First-principles data

MgCd3Zr4Zn4 (I4mm) / DFT (LDA) (remark: doubtful: it includes the strain energy of another functional's geometry) / energy of mixing from MgZrZn and CdZrZn in the P4/nmm structure: -21.12 meV/atom